Calculations on Co₅NiP₃ [Amm2, orthorhombic] with LAK (remark: doubtful: it includes the strain energy of another functional's geometry) yield an E_mix (ref. Ni₂P and Co₂P, both P6̄2m) of 2.954 meV/atom.